Relaxed structures from a DFT study of interstitial N at the threading mixed (a+c) dislocation in AlN (P63mc)

They can include metastable forms and reference structures, such as a clean host or a free molecule. Learned potentials proposed many of the starting structures, and made any amorphous part.

The defect in the dipole's cell (Al336N337, charge -1, net moment 2 μB), relaxed in r2SCAN:
673
Lattice="18.421 -18.8895 1.8583 18.7425 18.8895 -2.6399 0 0 9.9566" pbc="T T T"
N 21.327 8.97 -1.514
N 22.916 11.641 -1.525
Al 27.482 7.228 -1.406
N 16.75 11.723 -1.407
N 19.864 11.684 -1.386
Al 25.944 9.841 -1.262
N 18.559 14.406 -1.167
N 21.609 14.364 -1.241
Al 26.073 4.55 -1.062
Al 24.442 7.188 -1.083
Al 13.502 9.951 -1.133
N 15.488 14.438 -1.13
Al 15.108 7.207 -0.992
Al 22.89 9.856 -0.986
Al 24.48 12.51 -1
Al 23.037 4.505 -0.863
Al 18.264 7.206 -0.876
Al 21.375 7.188 -0.909
Al 16.673 9.905 -0.901
Al 19.804 9.882 -0.865
N 17.358 17.145 -0.887
N 20.431 17.093 -0.929
Al 16.825 4.518 -0.805
Al 19.954 4.512 -0.782
Al 15.182 12.611 -0.816
Al 21.436 12.559 -0.787
Al 31.384 1.161 -0.705
Al 24.836 1.831 -0.726
Al 18.34 12.59 -0.731
Al 34.51 1.017 -0.625
Al 18.661 1.821 -0.6
Al 21.75 1.813 -0.639
Al 17.065 15.33 -0.465
Al 20.135 15.281 -0.518
N 31.928 4.718 -0.266
Al 18.942 18.01 -0.223
Al 9.441 0.457 -0.075
Al 33.413 3.691 -0.092
Al 28.591 -3.482 -0.024
N 7.093 4.41 -0.025
Al 6.562 0.779 0.061
Al 3.51 0.868 0.08
N 30.543 -4.249 0.205
Al 13.168 -3.684 0.229
N 28.964 4.655 0.328
N 8.824 7.088 0.271
Al 5.431 3.535 0.387
N 10.386 9.876 0.385
Al 30.376 -6.196 0.506
N 10.373 4.273 0.47
N 27.438 7.242 0.476
N 8.729 -4.679 0.643
Al 8.619 3.436 0.595
N 11.961 7.121 0.643
N 25.902 9.871 0.623
Al 11.764 -6.384 0.709
Al 30.559 3.912 0.68
Al 7.187 6.204 0.681
N 7.182 -7.29 0.802
N 26.056 4.539 0.819
N 24.418 7.196 0.804
N 13.509 9.966 0.79
Al 29.019 6.395 0.904
N 15.122 7.202 0.919
N 22.861 9.877 0.906
N 24.426 12.552 0.887
Al 10.253 -9.034 0.979
Al 10.279 -3.884 1.01
N 32.719 -1.571 1.03
N 27.933 1.931 1.043
N 13.669 4.419 0.957
N 23.039 4.498 1.03
Al 10.355 6.131 1.026
N 18.27 7.206 1.027
N 21.368 7.192 0.987
Al 27.475 8.992 1.048
N 16.672 9.922 1.005
N 19.79 9.897 1.034
N 16.844 4.5 1.103
N 19.965 4.503 1.118
N 15.137 12.64 1.094
N 21.393 12.589 1.108
Al 8.751 -6.428 1.212
N 5.849 -4.589 1.187
Al 32.387 -3.406 1.199
N 31.424 1.302 1.202
N 24.844 1.816 1.17
Al 11.917 8.985 1.181
N 18.302 12.614 1.169
N 29.556 -0.616 1.281
N 34.519 1.034 1.28
N 12.49 1.62 1.319
N 15.588 1.77 1.3
N 18.678 1.804 1.301
N 21.763 1.8 1.26
Al 25.989 6.324 1.303
N 23.551 -0.9 1.445
N 26.611 -0.844 1.384
Al 27.641 3.724 1.369
Al 13.547 6.269 1.414
Al 24.419 8.967 1.379
Al 13.419 11.826 1.421
N 20.059 15.318 1.377
N 16.954 15.357 1.419
N 7.807 -1.977 1.506
N 17.407 -0.913 1.544
N 20.479 -0.904 1.489
Al 12.148 3.449 1.53
Al 22.933 6.293 1.538
Al 15.066 9.037 1.478
N 4.753 -1.843 1.628
N 11.312 -1.33 1.628
N 14.332 -0.99 1.623
Al 24.615 3.621 1.61
Al 16.708 6.319 1.599
Al 19.84 6.306 1.634
Al 18.229 9.007 1.608
Al 21.344 8.978 1.569
Al 22.929 11.638 1.564
N 22.323 -14.395 1.708
N 19.212 -14.342 1.729
Al 7.405 -3.758 1.744
N 19.197 -3.611 1.716
N 22.269 -3.617 1.665
N 25.358 -3.593 1.661
Al 34.318 -0.785 1.692
Al 15.308 3.59 1.708
Al 21.542 3.606 1.729
Al 16.702 11.721 1.666
Al 19.849 11.678 1.691
N 18.883 18.048 1.673
N 20.9 -6.322 1.832
N 24.011 -6.333 1.839
N 16.147 -3.631 1.844
Al 31.316 -0.56 1.778
N 9.411 0.487 1.787
Al 26.452 0.988 1.793
Al 29.561 1.324 1.832
Al 18.439 3.616 1.761
N 33.397 3.751 1.778
Al 21.578 14.349 1.841
Al 15.261 14.463 1.798
N 16.157 -14.279 1.888
N 20.923 -11.696 1.857
N 24.066 -11.748 1.906
N 19.413 -9 1.936
N 22.525 -9.033 1.896
N 17.819 -6.309 1.937
N 28.499 -3.494 1.854
Al 20.256 0.907 1.94
Al 23.347 0.915 1.883
Al 18.488 14.389 1.898
Al 18.855 -17.97 1.974
N 17.83 -11.652 1.966
N 25.667 -9.05 2.001
N 27.146 -6.302 1.951
Al 4.432 -3.651 2.011
N 6.568 0.815 1.951
Al 14.112 0.84 1.998
N 3.525 0.892 1.979
Al 17.175 0.902 1.971
Al 33.025 1.974 2.022
N 16.336 -8.979 2.12
N 13.14 -3.758 2.094
Al 22.051 -1.802 2.122
Al 25.133 -1.769 2.089
Al 28.211 -1.635 2.059
Al 20.39 17.074 2.144
Al 20.733 -15.3 2.22
N 14.777 -11.597 2.244
N 14.765 -6.343 2.174
Al 18.98 -1.801 2.174
Al 11.169 0.527 2.172
Al 17.305 17.131 2.191
Al 17.667 -15.254 2.305
Al 20.758 -4.514 2.329
Al 23.842 -4.51 2.309
Al 26.939 -4.468 2.346
Al 15.922 -1.823 2.265
Al 9.486 -1.481 2.333
Al 6.361 -1.019 2.292
N 5.453 3.566 2.295
Al 19.366 -12.588 2.446
Al 22.464 -12.624 2.411
N 13.263 -8.978 2.447
Al 22.464 -7.224 2.445
N 30.348 -6.224 2.383
Al 17.707 -4.509 2.427
Al 12.886 -1.97 2.39
Al 3.272 -0.927 2.365
N 30.433 3.666 2.448
Al 20.964 -9.913 2.488
Al 24.083 -9.942 2.519
Al 19.376 -7.209 2.496
Al 25.592 -7.215 2.525
N 8.637 3.439 2.487
Al 16.31 -12.546 2.64
Al 17.887 -9.889 2.606
N 11.712 -6.349 2.587
Al 14.702 -4.557 2.642
Al 8.195 1.598 2.65
N 7.21 6.212 2.59
N 11.725 -11.604 2.671
Al 27.23 -9.956 2.712
Al 16.329 -7.208 2.679
Al 30.232 -4.34 2.716
Al 5.117 1.74 2.665
Al 2.035 1.797 2.678
Al 28.723 -7.154 2.798
N 10.149 -3.664 2.779
Al 31.96 4.578 2.811
N 28.971 6.319 2.784
Al 14.838 -9.857 2.877
N 10.203 -9.005 2.86
N 10.413 6.125 2.949
N 27.431 8.955 2.93
Al 13.29 -7.219 3.007
Al 7.094 4.373 3.04
Al 13.31 -12.465 3.053
N 8.694 -6.37 3.091
Al 11.704 -4.565 3.105
N 32.135 -3.484 3.07
N 11.965 8.973 3.103
N 27.542 3.647 3.236
N 25.936 6.29 3.187
Al 11.786 -9.866 3.268
N 13.578 6.251 3.326
Al 8.791 7.081 3.339
N 24.383 8.948 3.267
N 13.774 11.727 3.328
N 12.134 3.454 3.424
N 22.893 6.271 3.432
N 15.111 9.01 3.392
Al 10.265 -7.262 3.455
N 24.548 3.587 3.502
Al 29.142 4.552 3.472
N 16.711 6.301 3.506
N 19.818 6.291 3.534
N 18.234 9.008 3.511
N 21.328 8.971 3.464
Al 10.337 9.938 3.465
N 22.919 11.641 3.453
N 7.298 -3.669 3.609
N 34.244 -0.775 3.57
N 15.288 3.568 3.615
N 21.493 3.579 3.628
Al 10.411 4.303 3.554
Al 27.503 7.199 3.571
N 16.766 11.745 3.575
N 19.87 11.686 3.59
N 31.294 -0.57 3.651
N 26.371 0.956 3.697
N 29.469 1.232 3.695
N 18.406 3.591 3.665
Al 11.935 7.141 3.7
Al 25.951 9.832 3.716
N 21.611 14.366 3.733
N 15.438 14.532 3.743
Al 8.848 -4.636 3.762
N 20.206 0.876 3.841
N 23.285 0.881 3.785
N 18.563 14.412 3.796
N 18.868 -17.951 3.876
Al 7.231 -7.273 3.902
N 4.354 -3.603 3.9
N 28.123 -1.621 3.932
N 14.085 0.803 3.893
N 17.137 0.868 3.87
N 33.011 2.02 3.892
Al 26.084 4.551 3.914
Al 24.448 7.186 3.896
Al 13.506 9.907 3.856
N 21.994 -1.834 4.023
N 25.07 -1.801 3.994
N 11.149 0.555 4.046
Al 13.643 4.462 4.017
Al 15.112 7.2 3.985
Al 22.893 9.856 3.991
Al 24.484 12.507 3.976
N 20.427 17.102 4.045
N 20.749 -15.277 4.122
N 18.929 -1.836 4.073
Al 32.633 -1.678 4.084
Al 23.036 4.509 4.116
Al 18.263 7.209 4.101
Al 21.376 7.19 4.069
Al 16.671 9.917 4.07
Al 19.806 9.884 4.11
N 17.352 17.186 4.095
N 17.673 -15.231 4.199
N 20.7 -4.541 4.226
N 23.76 -4.54 4.211
N 26.781 -4.506 4.214
N 15.876 -1.864 4.161
N 9.426 -1.375 4.232
N 6.3 -0.964 4.193
Al 27.873 1.985 4.156
Al 16.825 4.517 4.174
Al 19.952 4.514 4.196
Al 18.36 12.598 4.246
Al 21.443 12.56 4.188
Al 15.25 12.707 4.16
N 19.362 -12.571 4.341
N 22.473 -12.606 4.313
N 22.426 -7.241 4.346
Al 5.857 -4.608 4.286
N 17.651 -4.542 4.319
N 12.864 -2.028 4.268
N 3.211 -0.881 4.263
Al 31.337 1.264 4.256
Al 21.738 1.817 4.34
Al 24.811 1.847 4.253
N 20.95 -9.911 4.386
N 24.083 -9.945 4.424
N 19.337 -7.223 4.391
N 25.533 -7.237 4.431
Al 29.549 -0.547 4.374
Al 34.466 0.985 4.355
Al 12.491 1.686 4.39
Al 15.571 1.799 4.375
Al 18.656 1.822 4.378
N 16.293 -12.527 4.526
N 17.86 -9.886 4.498
N 14.633 -4.596 4.525
N 29.717 -4.383 4.457
Al 23.515 -0.877 4.525
Al 26.55 -0.772 4.488
N 8.143 1.664 4.541
Al 20.146 15.287 4.453
Al 17.105 15.359 4.47
Al 17.374 -17.038 4.596
N 27.241 -9.996 4.625
N 28.56 -7.262 4.617
N 16.277 -7.227 4.567
Al 7.75 -2.048 4.605
Al 17.388 -0.891 4.624
Al 20.453 -0.887 4.569
N 1.989 1.837 4.577
N 5.075 1.788 4.564
Al 22.221 -3.602 4.747
Al 28.165 -3.366 4.659
Al 4.716 -1.871 4.705
Al 11.28 -1.212 4.723
Al 14.317 -0.949 4.7
N 31.846 4.655 4.674
Al 19.241 -14.379 4.814
Al 22.34 -14.424 4.783
N 14.792 -9.874 4.763
Al 19.174 -3.597 4.799
Al 25.258 -3.578 4.758
Al 18.946 18.023 4.758
N 13.253 -12.515 4.924
Al 20.933 -11.71 4.937
N 13.229 -7.251 4.89
Al 20.882 -6.314 4.912
Al 23.966 -6.319 4.915
Al 16.142 -3.609 4.932
Al 9.438 0.457 4.904
Al 33.385 3.694 4.885
Al 16.203 -14.328 4.98
Al 24.061 -11.758 4.976
Al 19.419 -9.002 5.018
Al 22.516 -9.032 4.97
Al 17.819 -6.302 5.022
Al 27.082 -6.275 5.026
N 11.616 -4.648 4.971
Al 6.557 0.779 5.04
N 7.094 4.414 4.956
Al 17.857 -11.673 5.052
N 11.737 -9.9 5.149
Al 25.649 -9.039 5.061
Al 3.501 0.867 5.059
Al 16.356 -8.989 5.211
Al 13.166 -3.686 5.208
Al 14.819 -11.645 5.348
N 10.206 -7.299 5.334
Al 14.783 -6.331 5.27
N 29.049 4.544 5.337
N 8.833 7.103 5.259
Al 5.429 3.537 5.366
N 10.374 4.277 5.45
N 27.457 7.208 5.446
N 10.413 9.947 5.395
Al 13.304 -9.004 5.542
N 8.729 -4.683 5.621
Al 8.619 3.439 5.575
N 11.963 7.133 5.62
N 25.912 9.858 5.599
Al 11.764 -6.389 5.688
Al 7.191 6.212 5.661
Al 11.79 -11.653 5.778
N 7.186 -7.297 5.781
Al 30.619 3.665 5.821
N 26.074 4.523 5.797
N 24.429 7.187 5.783
N 13.527 9.973 5.761
N 13.668 4.422 5.934
Al 29.039 6.323 5.862
N 15.125 7.203 5.899
N 22.869 9.871 5.883
N 24.436 12.546 5.863
Al 10.26 -9.044 5.96
Al 10.28 -3.89 5.987
N 32.764 -1.529 5.981
N 31.221 1.808 6.027
N 27.928 1.882 6.048
N 23.044 4.494 6.009
Al 10.36 6.137 6.005
N 18.273 7.202 6.004
N 21.373 7.187 5.965
Al 27.485 8.966 6.02
N 16.681 9.917 5.978
N 19.798 9.89 6.01
N 16.844 4.499 6.081
N 19.967 4.501 6.096
N 21.41 12.585 6.085
N 15.247 12.711 6.061
Al 8.754 -6.433 6.19
N 5.851 -4.59 6.164
N 29.545 -0.622 6.25
N 21.76 1.798 6.24
N 24.84 1.809 6.154
Al 11.931 8.996 6.159
N 18.342 12.612 6.152
Al 29.789 -4.578 6.267
N 34.46 1.096 6.26
N 12.49 1.62 6.298
N 15.587 1.77 6.279
N 18.676 1.804 6.279
Al 27.658 3.683 6.345
Al 26.002 6.309 6.28
Al 13.565 11.821 6.345
N 20.13 15.323 6.349
N 23.535 -0.902 6.424
N 26.583 -0.847 6.383
Al 13.548 6.271 6.393
Al 24.427 8.959 6.356
N 17.149 15.373 6.372
N 17.327 -17.004 6.492
N 28.204 -3.503 6.528
Al 32.681 -3.283 6.538
N 7.807 -1.977 6.483
N 17.403 -0.914 6.523
N 20.472 -0.905 6.468
Al 12.148 3.45 6.508
Al 22.939 6.289 6.516
Al 15.08 9.031 6.463
Al 21.351 8.972 6.547
Al 22.941 11.631 6.542
N 22.246 -3.62 6.649
N 4.752 -1.841 6.604
N 11.311 -1.33 6.605
N 14.33 -0.99 6.602
Al 24.622 3.616 6.59
Al 16.711 6.317 6.579
Al 19.843 6.303 6.612
Al 18.238 9 6.584
Al 16.751 11.7 6.642
N 22.32 -14.396 6.687
N 19.202 -14.348 6.708
Al 7.408 -3.759 6.72
N 19.188 -3.613 6.697
N 25.294 -3.603 6.666
Al 34.301 -0.718 6.659
Al 15.308 3.59 6.687
Al 18.44 3.615 6.74
Al 21.544 3.605 6.708
Al 19.874 11.665 6.673
N 18.932 18.061 6.654
N 20.92 -11.699 6.836
N 20.897 -6.325 6.813
N 24.008 -6.336 6.825
N 16.143 -3.633 6.823
N 30.869 -3.254 6.82
N 9.41 0.488 6.766
Al 26.445 0.976 6.795
Al 29.584 1.199 6.797
N 33.369 3.811 6.77
Al 21.621 14.343 6.822
N 16.142 -14.284 6.866
N 17.824 -11.657 6.944
N 24.069 -11.747 6.885
N 19.41 -9.003 6.915
N 22.524 -9.036 6.875
N 17.816 -6.312 6.916
Al 31.082 -1.366 6.873
N 6.566 0.817 6.929
Al 17.174 0.902 6.95
Al 20.254 0.907 6.92
Al 23.342 0.913 6.865
Al 15.651 14.424 6.948
Al 18.607 14.382 6.888
Al 18.837 -17.979 6.954
N 25.674 -9.043 6.976
N 27.17 -6.269 6.966
Al 4.437 -3.651 6.986
Al 28.181 -1.711 7.001
Al 14.112 0.84 6.977
N 3.519 0.896 6.957
Al 32.925 2.034 6.982
N 16.329 -8.987 7.099
N 13.139 -3.759 7.073
Al 22.042 -1.804 7.106
Al 25.112 -1.776 7.075
Al 11.169 0.527 7.15
Al 20.425 17.075 7.126
Al 20.726 -15.302 7.198
N 14.76 -11.619 7.229
N 14.762 -6.347 7.153
Al 15.92 -1.824 7.244
Al 18.976 -1.803 7.155
Al 17.377 17.14 7.164
Al 17.651 -15.265 7.28
Al 20.746 -4.517 7.311
Al 23.813 -4.518 7.303
Al 9.487 -1.483 7.311
Al 6.362 -1.019 7.269
Al 3.273 -0.924 7.341
N 5.453 3.57 7.272
Al 19.361 -12.591 7.423
Al 22.464 -12.624 7.389
N 13.258 -8.986 7.424
Al 22.465 -7.23 7.424
Al 17.702 -4.512 7.407
Al 26.902 -4.442 7.372
Al 12.885 -1.971 7.368
Al 20.963 -9.915 7.465
Al 24.089 -9.938 7.493
Al 19.374 -7.212 7.475
Al 25.611 -7.214 7.492
N 8.637 3.442 7.466
Al 16.305 -12.551 7.62
Al 17.884 -9.892 7.584
N 11.711 -6.352 7.565
N 30.462 -5.926 7.565
Al 14.7 -4.559 7.621
Al 8.194 1.6 7.628
Al 5.115 1.742 7.642
N 30.426 3.818 7.614
N 7.216 6.224 7.569
N 11.721 -11.619 7.651
Al 27.244 -9.929 7.678
Al 16.326 -7.213 7.657
Al 28.838 -7.068 7.742
Al 2.029 1.802 7.655
N 28.938 6.38 7.742
N 10.206 -9.014 7.839
N 10.152 -3.666 7.754
Al 31.965 4.675 7.827
Al 14.829 -9.87 7.854
N 10.417 6.132 7.927
N 27.421 8.972 7.905
Al 13.283 -12.526 8.015
Al 13.288 -7.225 7.986
Al 7.095 4.378 8.018
N 8.698 -6.374 8.068
Al 11.704 -4.567 8.083
N 11.982 8.969 8.071
Al 11.785 -9.883 8.249
N 27.526 3.64 8.212
N 25.933 6.29 8.169
N 24.38 8.95 8.245
N 13.581 6.251 8.303
Al 8.798 7.093 8.313
N 13.596 11.785 8.261
Al 10.267 -7.27 8.434
Al 31.12 -4.19 8.416
N 32.77 -3.308 8.444
N 12.135 3.456 8.401
Al 29.058 4.646 8.431
N 22.892 6.268 8.41
N 15.103 9.023 8.374
Al 10.368 9.91 8.445
N 24.548 3.576 8.481
Al 10.411 4.306 8.531
N 16.709 6.304 8.485
N 19.818 6.289 8.512
N 18.236 9.003 8.488
N 7.309 -3.671 8.584
N 31.317 -0.674 8.61
N 34.351 -0.702 8.551
N 15.289 3.568 8.593
N 18.407 3.59 8.644
N 21.495 3.575 8.607
Al 8.855 -4.64 8.74
N 26.415 0.923 8.694
N 29.528 1.202 8.696
Al 11.942 7.14 8.682
N 17.141 0.868 8.849
N 20.215 0.874 8.82
N 23.302 0.873 8.765
N 18.85 -17.938 8.856
Al 7.239 -7.284 8.878
N 4.38 -3.605 8.876
N 28.241 -1.776 8.924
N 14.087 0.804 8.872
N 32.996 2.015 8.877
N 22.019 -1.836 9.005
N 25.115 -1.814 8.975
N 11.152 0.555 9.024
Al 13.645 4.463 8.996
N 20.746 -15.273 9.1
N 15.881 -1.863 9.139
N 18.941 -1.835 9.052
Al 32.812 -1.562 9.123
Al 27.91 1.985 9.112
N 17.663 -15.217 9.173
N 20.731 -4.538 9.209
N 23.845 -4.537 9.204
N 12.868 -2.026 9.246
N 9.432 -1.377 9.211
N 6.31 -0.964 9.171
N 3.234 -0.878 9.24
N 19.364 -12.566 9.318
N 22.476 -12.602 9.291
N 22.456 -7.235 9.326
Al 5.875 -4.614 9.263
N 17.664 -4.538 9.298
N 27.057 -4.465 9.301
N 20.957 -9.906 9.364
N 24.095 -9.935 9.401
N 19.349 -7.218 9.369
N 25.614 -7.226 9.403
Al 29.573 -0.593 9.372
Al 12.493 1.687 9.368
Al 15.574 1.799 9.354
N 16.297 -12.511 9.506
N 17.865 -9.879 9.476
N 16.285 -7.219 9.544
N 14.638 -4.592 9.503
Al 20.468 -0.889 9.547
Al 23.548 -0.886 9.505
Al 26.632 -0.838 9.451
N 8.146 1.664 9.518
N 5.081 1.788 9.541
Al 17.351 -17.017 9.569
N 27.263 -9.956 9.594
Al 7.757 -2.051 9.584
Al 17.395 -0.891 9.602
N 2.002 1.843 9.554
N 14.798 -9.852 9.737
N 28.834 -7.134 9.673
Al 22.268 -3.604 9.725
Al 25.382 -3.575 9.731
Al 4.732 -1.873 9.684
Al 11.284 -1.211 9.702
Al 14.321 -0.949 9.678
Al 19.239 -14.374 9.79
Al 22.34 -14.421 9.761
Al 19.192 -3.596 9.777
N 13.255 -12.46 9.894
Al 20.936 -11.707 9.914
N 13.231 -7.243 9.868
Al 20.899 -6.313 9.89
Al 24.009 -6.321 9.894
N 11.616 -4.643 9.95
Al 16.149 -3.608 9.909
Al 16.199 -14.31 9.959
Al 24.063 -11.753 9.954
Al 17.863 -11.665 10.031
Al 19.425 -8.998 9.997
Al 22.523 -9.028 9.95
Al 25.655 -9.036 10.049
Al 17.827 -6.298 10
Al 27.159 -6.277 10.019
N 11.735 -9.879 10.129
Al 16.363 -8.979 10.187
Al 14.787 -6.327 10.247
Al 14.826 -11.617 10.315
N 10.204 -7.29 10.312
Al 13.305 -8.993 10.519
Al 11.777 -11.631 10.744
N 17.35 -16.98 11.468
